Simulation summary

Task: estimate the B3LYP-D4/C-PCM result for the first intermediate in the aqueous cleavage of the Si-Si bond of Si(OH)-Si at a corner of a ten-atom cage cut from silicon and capped with H, as on a (111) face (a cluster model of silicon) by NH2O⁻ (3 further explicit waters, etchant at 1 mol/L, associative path; at this point: adduct).
Answer: silicon–silicon separation along the bond to the leaving group 2.496 Å

Task: estimate the B3LYP-D4/C-PCM result for the first intermediate in the aqueous oxidation of the Si-Si bond of Si(SiH3)F2-SiH3 (a cluster model of silicon) by HO2⁻ (1 further explicit water, etchant at 1 mol/L, multistep oxidation; at this point: adduct).
Answer: silicon–silicon separation along the bond to the leaving group 2.348 Å, internuclear separation R(Si–O) of the new bond 2.125 Å and ∠(new bond, bond to LG) 87 deg

Q: What does B3LYP-D4/C-PCM give for the first transition state in the aqueous oxidation of the Si-Si bond of Si(OH)3-Si(SiH3)3 (a cluster model of silicon) by H2O2 (3 further explicit waters, etchant at 1 mol/L, multistep oxidation; at this point: Si-O forms and H transfer)?
A: The silicon–silicon separation along the bond to the leaving group is 2.356 Å, the magnitude of the imaginary vibrational frequency is 304 cm^-1, the silicon–oxygen separation along the forming bond is 1.973 Å and the ∠(incoming group···central atom–leaving group) is 88 deg.

Task: estimate the B3LYP-D4/C-PCM result for the second intermediate in the aqueous cleavage of the Si-Si bond of SiH3-SiH3 (a cluster model of silicon) by F⁻ (1 further explicit water, etchant at 1 mol/L, associative path; at this point: with the bond broken and a new group on the center).
Answer: silicon–silicon separation along the bond to the leaving group 3.638 Å, internuclear separation R(Si–F) of the new bond 1.655 Å and ∠(new bond, bond to LG) 168 deg

Q: What does B3LYP-D4/C-PCM give for the third transition state in the aqueous cleavage of the Si-Si bond of Si(OH)3-SiH2F (a cluster model of silicon) by water (3 further explicit waters, in pure water, associative path; at this point: 3 H transfers)?
A: The silicon–silicon separation along the bond to the leaving group is 4.131 Å and the magnitude of the imaginary vibrational frequency is 882 cm^-1.

Task: estimate the B3LYP-D4/C-PCM result for the first intermediate in the aqueous cleavage of the Si-Si bond of Si(OH)3-SiH2PH2 (a cluster model of phosphorus-doped silicon) by HF2⁻ (3 further explicit waters, etchant at 1 mol/L, associative path; at this point: adduct).
Answer: silicon–silicon separation along the bond to the leaving group 2.356 Å, internuclear separation R(Si–F) of the new bond 1.786 Å and ∠(new bond, bond to LG) 86 deg

Task: estimate the B3LYP-D4/C-PCM result for the intermediate in the aqueous oxidation of the Si-Si bond of Si(SiH3)2F-SiH3 (a cluster model of silicon) by H2O2 with NH3 (3 further explicit waters, etchant at 1 mol/L, its parts already together, multistep oxidation; at this point: adduct).
Answer: silicon–silicon separation along the bond to the leaving group 2.354 Å, internuclear separation R(Si–O) of the new bond 1.894 Å and ∠(new bond, bond to LG) 93 deg

Q: What does B3LYP-D4/C-PCM give for the third transition state in the aqueous oxidation of the Si-Si bond of SiF3-SiH2F (a cluster model of silicon) by H2O2 (3 further explicit waters, etchant at 1 mol/L, multistep oxidation; at this point: 2 Si-O bonds form, Si-Si breaks, O-O breaks and H transfer)?
A: The silicon–silicon separation along the bond to the leaving group is 2.498 Å, the magnitude of the imaginary vibrational frequency is 370 cm^-1, the silicon–oxygen separation along the forming bond is 2.356 Å and the ∠(incoming group···central atom–leaving group) is 41 deg.